ZnGaAlO4 (R3m), +3.38% shear strain between [11-20] and [1-100] / LDA / ΔE vs. the undeformed cell: 1.695 meV/atom / shear stress: 1.577 GPa
niobium monocarbide (P63/mmc, No. 194), at 10 gigapascals / GGA-PBE / unit-cell edge length a: 3.102 Å / c: 5.515 Å / D_calc: 7.582 g/cm3 / mean NN distance: 2.260 Å / avg. NN distance at the Nb site (6 neighbors): 2.260 Å; vs experiment: NbC (Fm-3m) at ambient pressure: density = 7.6 g/cm³ (given as specific gravity)
InGa2AlO6 (R3), +1% uniaxial strain along [0001] / GGA-PBE / volume: 10.5 Å3/atom
Ti2TaNbRu4 (P4/mmm), +1% uniaxial strain along [110] / PET-OMAD-S (machine-learned potential) / volume: 14.9 Å3/atom